Calculated properties

RuTi [No. 221], N in an interstitial position (N_i), most stable site, N next to 2 Ru and 4 Ti, N taken from N2 gas / PBEsol on rescaled r²SCAN geometries (remark: not checked against measurements) / energy of solution ΔE_sol (ZPE not included): -0.39 eV / heat of solution with the ZPE correction calculated in r2SCAN: -0.37 eV
NbSi2 [No. 180], C in an interstitial position (C_i), most stable site, C next to 4 Si, C taken from CH4 with release of H2 / r²SCAN+rVV10 on rescaled r²SCAN geometries (remark: not checked against measurements) / energy of solution ΔE_sol (ZPE not included): 4.00 eV / heat of solution with the ZPE correction calculated in r2SCAN: 3.42 eV
Ti5Si3 [No. 193], Sb substitutional on Si (Sb_Si), rich limits set by the pure elements or spontaneous vacancies, ignoring other compounds / r²SCAN (remark: not checked against measurements) / solution energy of Sb under Ti-rich conditions, relative to bulk Sb: -1.24 eV / solution energy of Sb under Si-rich conditions, relative to bulk Sb: 0.94 eV
AuAl2 [Fm-3m], Ir on Al's site / PBEsol on r²SCAN geometries (remark: not checked against measurements) / Ir impurity formation energy, referenced to bulk Ir and bulk Al: 1.70 eV
Ni2Si [Pnma], Ag on Si's site, rich limits set by the pure elements or spontaneous vacancies, ignoring other compounds / r²SCAN (remark: not checked against measurements) / solution energy of Ag under Ni-rich conditions, relative to bulk Ag: 0.98 eV / solution energy of Ag under Si-rich conditions, relative to bulk Ag: 2.56 eV
TiTaN2 [No. 141], Na substitutional on Ti (Na_Ti), an ordered alloy / PBEsol on r²SCAN geometries (remark: not checked against measurements) / Na impurity formation energy, referenced to bulk Na and bulk Ti: 2.21 eV
interstitial Ni in amorphous InGaZnO4, charge +2, Fermi level at mid-gap, mean over cells' lowest sites / r²SCAN (remark: not checked against measurements; a learned potential made the glass) / E_sol (ref. bulk Ni): -1.59 eV / incorporation energy relative to an isolated Ni atom: -6.18 eV
Pd2Si [No. 189], W substitutional on Pd (W_Pd), the lowest of the inequivalent sites, rich limits set by the pure elements or spontaneous vacancies, ignoring other compounds / optB86b-vdW on r²SCAN geometries (remark: not checked against measurements) / solution energy of W under Pd-rich conditions, relative to bulk W: 2.36 eV / solution energy of W under Si-rich conditions, relative to bulk W: 1.35 eV
TiSi2 [No. 63], Cd in an interstitial position (Cd_i) / optB86b-vdW on r²SCAN geometries (remark: not checked against measurements; it pushes an atom of Si off its site) / dissolution energy of Cd, referenced to bulk Cd: 5.54 eV
Ta2C [No. 164], Re in an interstitial position (Re_i) / PBEsol on r²SCAN geometries (remark: not checked against measurements) / dissolution energy of Re, referenced to bulk Re: 7.12 eV
Ni2Al3 [P-3m1], Ar trapped at a vacancy of Al, the lowest of the inequivalent Al sites, Ar next to 5 Al and 2 Ni, host Ni displaced off the lattice sites, including the vacancy's formation, Ar taken from Ar gas, removed Al referred to the pure element / r²SCAN (remark: not checked against measurements) / energy of solution ΔE_sol (ZPE not included): 6.50 eV / heat of solution with zero-point correction: 6.53 eV
Ti2AlC [No. 194], La substitutional on Ti (La_Ti) / PBEsol on r²SCAN geometries (remark: not checked against measurements) / La impurity formation energy, referenced to bulk La and bulk Ti: 2.98 eV
TaN [P-6m2], Pt on N's site / RPBE on r²SCAN geometries (remark: not checked against measurements) / defect formation energy of dissolved Pt, chemical potentials set by bulk Pt and N2: 9.06 eV
Ti2AlN [No. 194], V_Ti–C complex, C next to 3 Al and 3 Ti, including the vacancy's formation, C taken from CH4 with release of H2, removed Ti referred to the pure element / r²SCAN (remark: not checked against measurements; a site further from the vacancy may bind it more) / energy of solution ΔE_sol (ZPE not included): 6.02 eV / heat of solution with zero-point correction: 5.45 eV
Mo3Si [No. 223], Zr substitutional on Mo (Zr_Mo) / r²SCAN (remark: not checked against measurements) / Zr impurity formation energy, referenced to bulk Zr and bulk Mo: -0.07 eV
MoSi2 [No. 139], V_Si–F complex, F next to 1 Mo and 4 Si, including the vacancy's formation, F taken from HF with release of H2, removed Si referred to the pure element / r²SCAN+rVV10 on rescaled r²SCAN geometries (remark: not checked against measurements; vacancy energies converge slowly with the cell's size in this crystal) / energy of solution ΔE_sol (ZPE not included): 3.36 eV / heat of solution with the ZPE correction calculated in r2SCAN: 3.29 eV